Calculated properties

Compound; Symmetry; Case; Functional; Remark; Result
Be1 Hg1 S2; R3m; Sb dopant on a Hg site (Sb_Hg), 1 out of 13; DFT-r2SCAN; -; "lattice constant a 3.713 angstrom; unit-cell edge length c 19.82 angstrom; average of the 4 shortest interatomic distances from the doping site 2.634 angstrom; atomic volume change ΔΩ/Ω_0 0.419 %"
rhombohedral KNbO3; R3m; Se substituting for Nb, 1 in 9; DFT (LDA); -; "calculated widest gap in the density of states around E_F 2.070 eV; calculated ε(lowest unoccupied) − ε(highest occupied) 0.259 eV"
Al1 Rh1 Y4; F4̄3m; -; PET-OMat-S (machine-learned potential); -; ΔH_f -0.51 eV/atom
Cd2 Se1 Te1; Cm; -; DFT (LDA); -; calculated ε(lowest unoccupied) − ε(highest occupied) 0.080 eV
TiCo2Al3; P4/mmm; Ge substituting for Al (8-fold site), 1 in 12; vdW-DF3-opt2; -; mean density of states in a window of roughly ±0.4 eV centred on E_F 0.629 states/eV per atom
Li1 Na2 S4 Ta1; P4̄2m; neutral Ta-on-Li antisite defect (Ta_Li), 32-atom simulation cell; DD-r2SCANH; doubtful; calculated widest gap in the density of states around E_F 3.607 eV
Al6 Cu2 Mo3 Nb1; P3m1; -; PBEsol+DMFT; -; "largest long-lived d-shell local moment in the paramagnetic state 0.194 μB; maximum instantaneous local moment of a d shell 1.802 μB; ratio of the quasiparticle effective mass to the band mass 1.129"
B4 Mo1 Nb1 W2; Amm2; -; DFT-PBEsol; doubtful: the average over energy may be far from the value at the Fermi level itself, and can even change the other way; mean density of states in a window of roughly ±0.4 eV centred on E_F 0.375 states/eV per atom